Computed values

formula & space group & system & functional & remark & energy of substitution [eV] \\
\hline
L21 Rh$_2$CuSn & - & Ru$_{\mathrm{Rh}}$, 1-in-16 replacement & DFT (PBEsol) & - & 1.02 \\
Ca1 Mg2 Pd9 & P4/mmm & Au$_{\mathrm{Pd}}$ (site 3 of 4), 1-in-18 replacement & DFT (PBEsol) & - & -0.24 \\
Au1 Ba1 Ge1 & P2$_1$3 & In$_{\mathrm{Au}}$, 1-in-8 replacement & HSE06 hybrid DFT & - & 0.72 \\
Ga1 Hf1 V1 & Imma & Ti$_{\mathrm{V}}$, 1-in-12 replacement & DFT (PBEsol) & doubtful: it relaxed to a cell whose proportions differ from the given one's by over 8% & -0.04 \\
potassium sodium niobate & Pm & N$_{\mathrm{O}}$ (site 1 of 6), 1-in-24 replacement & r2SCAN meta-GGA & - & 5.21 \\
α-tin monoxide & - & Tl$_{\mathrm{Sn}}$, 1-in-16 replacement & DFT-LDA & doubtful: it includes the strain energy of another functional's geometry & 0.84 \\
RuPdGaAl & F-43m & Si substituting for Ga, 1 in 8 & DFT (PBEsol) & - & 0.09 \\
Pt2 S5 Se3 Sn2 & P3m1 & Ga$_{\mathrm{Pt}}$ (next to 6 S), 1-in-6 replacement & DFT-LDA & doubtful: it includes the strain energy of another functional's geometry & -0.39 \\
Sc2Pd5Al & Pbam & Cd substituting for Pd (next to 2 Al, 7 Pd and 4 Sc), 1 in 20 & DFT-LDA & doubtful: it includes the strain energy of another functional's geometry & 1.90 \\
Al5 Pd1 & I4/mcm & Cd$_{\mathrm{Al}}$ (9-fold site), 1-in-40 replacement & PET-MAD-S 1.6 (machine-learned potential) & - & 0.48 \\
Y2IrSi2 & C2/m & Mn substituting for Ir, 1 in 6 & HSE06 hybrid DFT & doubtful: it includes the strain energy of another functional's geometry & 3.55 \\
F1 Na1 Ni1 O4 S1 & C2/c & Li$_{\mathrm{Na}}$, 1-in-4 replacement & r2SCAN meta-GGA & not the ground state & 0.05 \\